Simulation summary

LaHfN₂(10-17) (R-3m) / r2SCAN / surface energy: 1.34 J/m^2